## Ni(CO)$_{4}$ adsorbed on the CH$_{3}$CH(CH$_{2}$)CH$_{3}$-precovered (2.1 nm⁻²), Al/Ni-terminated NiAl(110) surface, cell cross-section 0.94 nm^2
rev-vdW-DF2 results
remark: this method missed its lab check on clean surfaces; an adsorbed state may be short-lived
adsorption energy (negative values indicate binding): -1.57 eV
ΔΔE_ads vs. clean surface (positive = weaker binding): 0.16 eV

## AlCl adsorbed on Al/Ru-terminated RuAl(110)
optB88-vdW//rev-vdW-DF2 results
remark: the same calculation in rev-vdW-DF2 missed its lab check
adsorption energy (negative values indicate binding): -2.95 eV
formation energy relative to Al(s), HCl(g) and H$_{2}$(g): -2.75 eV